Calculated properties

* low-density amorphous InGaZnO<sub>4</sub> (5.53 g/cm³), O atom (bonded to 1 In, 1 Ga and 1 Zn; 3.62 Å from the defect) at an O vacancy holding one H (charge -1; as H on metal; the missing O was bonded to 1 In, 1 Ga and 2 Zn; nearest metals Zn at 1.9 Å, Ga at 1.9 Å, In at 2.3 Å, Zn at 2.4 Å and Ga at 3.5 Å): LAK on r2SCAN geometries (remark: such values missed their lab check; a learned potential made the glass; it may ionize in a larger cell; metals trap two of the electrons, and in HSE06 such forms are almost never as stable as charge +1) quadrupole coupling C_Q of ¹⁷O 4.89 MHz
* amorphous 1:1:4 indium-gallium-zinc oxide, O atom (bonded to 2 In and 2 Zn at 1.96 to 2.19 Å), defect-free, quenched sample 3: r2SCAN with semicore states (remark: such values missed their lab check; a learned potential made the glass) quadrupole coupling C_Q of ¹⁷O -2.51 MHz